DFT results

According to DFT (LDA), ordered CrP0.5As0.5 [No. 31] has a density of states within about 0.2 eV of the Fermi energy of 1.027 states/eV per atom, a spin polarization around the Fermi energy of 31.44 % and a largest atomic spin magnetic moment of 0.826 μB.